Calculated properties

formula & case & method & remark & result \\
\hline
C–Ir pair (neutral atoms, isolated) & state: lowest found, energy reference: free atoms & scalar-relativistic Hartree-Fock & not checked against measurements & interaction energy (0.5 Å apart) 708.0 eV; interaction energy (0.6 Å apart) 394.9 eV; interaction energy (0.7 Å apart) 223.8 eV \\
F–Rh pair (neutral atoms, isolated) & state: lowest found, energy reference: free atoms & scalar-relativistic Hartree-Fock & not checked against measurements & interaction energy (0.5 Å apart) 806.0 eV; interaction energy (0.6 Å apart) 432.2 eV; interaction energy (0.7 Å apart) 240.3 eV; interaction energy (0.8 Å apart) 141.2 eV; interaction energy (0.9 Å apart) 86.33 eV; interaction energy (1 Å apart) 52.99 eV \\
Kr–Hg pair (neutral atoms, isolated) & state: lowest found, energy reference: free atoms & scalar-relativistic CCSD(T) & not checked against measurements & interaction energy (0.5 Å apart) 3409.0 eV; interaction energy (0.6 Å apart) 1832.5 eV; interaction energy (0.7 Å apart) 1070.1 eV; interaction energy (0.8 Å apart) 652.2 eV; interaction energy (0.9 Å apart) 403.5 eV; interaction energy (1 Å apart) 253.5 eV \\
Cl–Ir pair (neutral atoms, isolated) & state: lowest found, energy reference: free atoms & scalar-relativistic LDA & not checked against measurements & interaction energy (0.7 Å apart) 579.1 eV; interaction energy (0.8 Å apart) 347.7 eV; interaction energy (0.9 Å apart) 209.6 eV \\